DFT results

r2SCAN+rVV10 run on Cu3Au (111)/MgO (110) interface (remark: this method failed a lab check: a work of adhesion's change between two substrates) finished: work of separation = 1.75 J/m², work of adhesion (at most twice the metal's surface energy) = 1.75 J/m², contact angle = 86 degrees
r2SCAN+rVV10 run on Imm2 Cu2SnTe3 (010) grown on P4_2/mnm MnO2 (110) (remark: this method failed a lab check: work of separation) finished: work of separation = 1.16 J/m²
r2SCAN+rVV10 run on Fm-3m Au (111) grown on Aea2 Si2CN4 (100) (remark: this method failed a lab check: work of separation) finished: work of separation = 0.85 J/m²
r2SCAN+rVV10 run on P6_3/mmc Ho (10-10) grown on Amm2 BaTiO3 (100) (remark: this method failed a lab check: work of separation) finished: work of separation = 3.14 J/m²
r2SCAN+rVV10 with HSE06 band edges run on P63/mmc Ta2GaC(0001) on 4H SiC(0001)A (remark: this method failed a lab check: a barrier's change between two metals on one substrate) finished: electron barrier = 1.68 eV, hole barrier = 1.47 eV
r2SCAN+rVV10 with HSE06 band edges run on Cm ScAl3N4(010) [wurtzite (11-20)] on P-3m1 ZrSe2(0001) finished: valence offset (film less substrate) = -0.60 eV, conduction offset (film less substrate) = 3.59 eV
a dielectric-dependent hybrid + SOC run on KTaO3/Sr0.5Pb0.5ZrO3 interface, (001) orientation, at the in-plane lattice constant of Ba0.5Ca0.5Zr0.5Sn0.5O3 finished: hole barrier from the first layer into the second = -0.869 eV, calculated first layer's gap = 3.598 eV, calculated second layer's gap = 4.219 eV
r²SCAN run on amorphous Mg0.8Al0.2O1.1 on Ge (remark: a learned potential made the glass; this method failed its lab check) finished: insulator density = 2.866 g/cm³, insulator's optical permittivity = 2.799
r2SCAN+rVV10 with HSE06 band edges run on I-42d ZnSnSb2 (100)/R-3m CuFeO2 (01-12) finished: valence offset (film less substrate) = 0.90 eV, conduction offset (film less substrate) = -0.45 eV
r2SCAN+rVV10 run on P2_13 RhSi (100) grown on P4_2/mnm ZnF2 (100) (remark: this method failed a lab check: work of separation) finished: work of separation = 0.83 J/m²
r2SCAN with HSE06 band edges run on MoSi2 on BeTe(110) (remark: this method failed a lab check: a barrier's change between two contacts on one III–V crystal; this method failed a lab check: a barrier's change between two nitrides or other such compounds on Si or Ge) finished: electron barrier = 1.79 eV, hole barrier = 0.62 eV
r2SCAN+rVV10 run on I-42d AgAlS2 (110) grown on I-42d AgGaS2 (110), lattice match 2 finished: work of separation = 1.31 J/m², shortest distance across = 2.25 Å, interface dipole = 0.09 eV